Calculated properties

Within MACE-MPA-0 (machine-learned potential), HfTiZr2N4 (Pmm2) (1 + 1 superlattice) is found to have a formation enthalpy of -1.70 eV/atom.
NiPt2Fe (No. 123) was studied in RPBE (remark: doubtful: it includes the strain energy of another functional's geometry), where its formation enthalpy equals -0.22 eV/atom.
Al6SnAu (P4/mmm) (1 + 1 superlattice) was studied in PET-OMat-S (machine-learned potential), where its formation enthalpy equals 0.01 eV/atom.
AgLiF2 (No. 194) was studied in r²SCAN (remark: doubtful: it includes the strain energy of another functional's geometry), where its formation enthalpy equals -2.12 eV/atom.
Within GGA-PBE, PtNiGe2 (Pmn21) (remark: doubtful: it includes the strain energy of another functional's geometry) is found to have a formation enthalpy of -0.30 eV/atom.
Nb5TaN6 (No. 189) was studied in LDA (remark: doubtful: it includes the strain energy of another functional's geometry), where its formation enthalpy equals -1.54 eV/atom.
VCo2Sn (Fm-3m) was studied in GGA-PBEsol (remark: doubtful), where its formation enthalpy equals -0.12 eV/atom.
hexagonal NiFeGe was studied in revPBE (remark: doubtful: it includes the strain energy of another functional's geometry), where its formation enthalpy equals -0.10 eV/atom.
Within PET-OMat-S (machine-learned potential), Sn2Ni3Sb2 (No. 8) is found to have a formation enthalpy of -0.21 eV/atom.
Ga2Al2SbAs3 (No. 156) ((4+4) SL) was studied in PET-MAD-S 1.6 (machine-learned potential), where its formation enthalpy equals -0.42 eV/atom.
GaAlIn4N6 (No. 6) ((1+1) SL) was studied in rSCAN (remark: doubtful: it includes the strain energy of another functional's geometry), where its formation enthalpy equals -0.34 eV/atom.
Within GGA-PBE, RhNiPt3CoFe2 (No. 25) ((1+1) SL) is found to have a formation enthalpy of -0.16 eV/atom.